Calculated properties

formula, system, method, remark, result
diffusion of the pair of substitutional Sn and a vacancy on Cu sites along the (211) twin boundary in θ-CuAl2, -, RPBE, "not checked against measurements; the defect's lowest form includes an antisite, and might come apart", segregation energy of the defect from the CuAl2 lattice interior (negative = trapped at the boundary) -0.53 eV
amorphous In-Zn oxide (In:Zn = 1:5), "Zn atom (bonded to 4 O; 3.25 Å from the defect) at interstitial H (charge -1; as H on metal; nearest metals Zn at 1.6 Å, Zn at 1.8 Å, Zn at 2.2 Å, Zn at 3.3 Å and Zn at 3.3 Å)", r²SCAN, "not checked against measurements; a learned potential made the glass; usually not the lowest form at this charge; includes a lasting rearrangement of the glass; without the cell's charged background, about 0.2 eV higher per unit of positive charge; with the core hole its sign may differ", "Zn 1s BE shift (initial state only) vs. mean Zn BE of the defect-free film -0.26 eV; Zn 1s binding energy shift without final-state effects, relative to the same atom in the absence of the defect -0.14 eV"
oxygen interstitial close to the amorphous Al2O3/amorphous InGa3Zn2O8 interface, "distance 5.8 Å into a-InGa3Zn2O8 from interface 1, bonding: 1 O (q = +2), 1 Ga + 2 In + 1 Zn (q = -2)", TASK, one site in one model; the glass itself may hold the carrier; the defect moves or rebonds away from this site; the same calculation in HSE06 missed its lab check, thermodynamic transition level ε(+1/0) relative to the valence band maximum of amorphous InGa3Zn2O8 0.28 eV
amorphous In-Ga-O with In:Ga = 1:1, "Ga atom (bonded to 4 O; 3.96 Å from the defect) at two interstitial H from a split H2 (charge 0; as one H on metal and a hydroxyl; the metals nearest to either H are In at 1.8 Å, Ga at 2.3 Å, In at 2.7 Å, In at 2.7 Å and In at 2.8 Å)", HSE06 on r2SCAN geometries, such values missed their lab check; a learned potential made the glass, C_Q (e²qQ/h) of ⁷¹Ga 13.9 MHz
hydroxylated rutile SnO2(110) with 4.7 terminal OH and 4.7 bridging OH per nm², "reaction O-SnBr3* + H2O → O-SnBr2(OH)* + HBr (co-reactant's ligand exchange; following O-H* + SnBr4 → O-SnBr3* + HBr; the grafted Sn is bonded to one O and one OH of the surface), 1.29 nm² surface cell", transition-state theory on ωB97M-V//r2SCAN+rVV10, r2SCAN+rVV10 missed its lab check on barriers; sensitive to the slab's thickness; the products lie above the transition state, "lg(k/s⁻¹), adsorbed state → TS, at 300 °C 4.9; lg(k/s⁻¹), adsorbed state → TS, at 400 °C 6.0"
dissociation of adsorbed RuCl2(CO)3 to adsorbed RuCl2(CO)2 and CO on the Ru(0001) surface with NH preadsorbed at a coverage of 7.9 nm⁻², surface cell area 1.02 nm², optB88-vdW//rev-vdW-DF2, "the same calculation in rev-vdW-DF2 missed its lab check on clean surfaces' barriers; the layer rearranges into a higher form than its reference, and a lower one may exist; the barrier may be too high, as the path starts above the reactants' lowest state", "ETS − EIS, with the adsorbed reactant as initial state 0.41 eV"
"OH* + * → H* + O* on Al-terminated Ni2Al3(10-11), with * a surface site", -, rev-vdW-DF2, not checked against measurements, reaction energy for separately adsorbed reactants and products -0.77 eV
an O vacancy with added H near the interface of HfO2 on GaN(0001), "0.8 Å into the amorphous HfO2 from interface 1, the Ga face, (0001), of GaN against HfO2", HSE, one site in one model; the passivant doesn't stay bonded at the defect, "net spin magnetic moment in charge state +3 0.00 Bohr magnetons; closest-neighbor bond length of the H atom, to O, charge state +3 0.976 Å; IAO charge of the H atom, charge state +3 0.39 e"